Formula	System	Method	Remark	Result
Sn-doped 4H-SiC (P6₃mc, 1.3×10²¹ cm⁻³, 2.78% of C sites substituted)	neutral impurity under periodic boundary conditions, hexagonal-layer site surrounded by 4 Si, site-symmetry group 3m, cell held at the undoped r2SCAN lattice, without spin-orbit coupling	HSE06 on r2SCAN geometries	not checked against measurements; another form is close in energy, and other methods may prefer it; the valence band edge is ill-defined	theoretical mean energy of the lowest Sn p level in the gap (above the valence band edge) 0.150 eV; theoretical bottom of the lowest Sn p level in the gap (above the valence band edge) 0.15 eV; theoretical top of the lowest Sn p level in the gap (above the valence band edge) 0.15 eV; filling of the lowest Sn p level in the gap 100 %; share on Sn of the lowest Sn p level in the gap 38 %
Cu substituting for Al at the Σ3 (111)[1-10] symmetric tilt grain boundary in RhAl with the CsCl structure	replacing Al at the most open boundary site, coverage of one solute atom per 0.61 nm²	r2SCAN meta-GGA	not checked against measurements	solute segregation energy, referenced to a substitutional site in bulk RhAl (negative values favour segregation) -0.24 eV